Computed values

Al5Ga3N4P4 (P1)
functional: rSCAN
remark: doubtful: it includes the strain energy of another functional's geometry
ΔE_mix vs. Cm Ga2NP and Cm Al2NP: 35.00 meV/atom